DFT results

NaMg2B6C6 (space group P-31m) by r2SCAN meta-GGA => bulk modulus 110 GPa